Simulation summary

We ran r2SCAN meta-GGA on YSe3O9 in Cc, monoclinic and found that its mh* (∥ b) is 8.0 m_0, its hole effective mass at 2° from the c axis is 13 m_0 and its hole eff. mass (2° from bc-plane normal) is 40 m_0.
We ran r2SCAN meta-GGA on CuInHfS3 in P2_1/m, monoclinic and found that its mh* (∥ b) is 0.67 m_0 and its hole effective mass along [101] is 1.8 m_0.
We ran r2SCAN meta-GGA on EuPtSbO6 in P-31c, trigonal and found that its valence-band hole effective mass within the ab plane is 2.9 m_0 and its mh* along c is 7.1 m_0.
We ran r2SCAN+U on Co3Mn3V2O16 in P1, triclinic and found that its hole effective mass mh* at 2° to the [1−10] axis is 5.4 m_0, its hole effective mass mh* at 20° to the [111] axis is 8.3 m_0 and its hole effective mass mh* at 17° to the [10−1] axis is 24 m_0.
We ran r2SCAN+rVV10 on Tl2HfSe3 in P2_1/m, monoclinic and found that its valence-band hole effective mass at an angle of 23° to a is 0.14 m_0, its mh* (∥ b) is 0.78 m_0 and its hole effective mass mh* at 10° to the [101] axis is 0.95 m_0.
When CoTa3(PO4)6 in P1, triclinic is calculated with r2SCAN+U, the hole effective mass at 11 degrees from the direction perpendicular to the ab plane is 12 m_0, the hole eff. mass (13° from bc-plane normal) is 18 m_0 and the hole effective mass at 11° from the b axis is 25 m_0.
We ran r2SCAN+rVV10 on Sr2InS4 in P-1, triclinic and found that its hole effective mass at 7° from the b axis is 1.6 m_0 and its valence-band hole effective mass at an angle of 6° to a is 2.3 m_0.
We ran r2SCAN meta-GGA on CaAg2NpS4 in I-4m2 and found that its valence-band hole effective mass within the ab plane is 0.49 m_0 and its mh* along c is 18 m_0.
We ran r2SCAN+rVV10 on Er2PoS2 in Immm, orthorhombic and found that its hole effective mass along a is 0.14 m_0, its mh* along c is 0.88 m_0 and its mh* (∥ b) is 1.7 m_0.
We ran r2SCAN meta-GGA on RbNaAgH3 in P21/m and found that its mh* (∥ b) is 0.55 m_0, its hole effective mass mh* at 5° to the [101] axis is 3.9 m_0 and its hole effective mass mh* at 5° to the [10−1] axis is 7.4 m_0.
We ran r2SCAN meta-GGA on PbSnO4 in Cmmm, orthorhombic and found that its hole effective mass along a is 1.6 m_0, its mh* (∥ b) is 1.7 m_0 and its mh* along c is 2.1 m_0.
We ran r2SCAN meta-GGA on BiRu2O6 in P-31m and found that its valence-band hole effective mass within the ab plane is 9.4 m_0 and its mh* along c is 18 m_0.